According to DFT-r2SCAN, a dilute Mo solute in epsilon-Ti2N [P42/mnm] (remark: it replaces Ti) has an enthalpy of solution at saturation of 1.05 eV and a solute relaxation volume of -0.5 Å³ per solute atom.